Simulation summary

Formula; Theory; Result
CH2NC adsorbed on Al/Rh-terminated RhAl(110); rev-vdW-DF2; "shortest adsorbate-to-substrate C–Rh bond distance 1.96 Å; maximum C-N bond length within the adsorbate 1.43 Å; C–H bond length in the adsorbate 1.10 Å"
CCHCHCHCO adsorbed on Rh(111); rev-vdW-DF2; "shortest adsorbate-to-substrate C–Rh bond distance 1.92 Å; shortest adsorbate-to-substrate O–Rh bond distance 2.10 Å; max. C-C bond length (adsorbate) 1.45 Å; maximum C-H bond length within the adsorbate 1.10 Å; C–O bond length in the adsorbate 1.28 Å"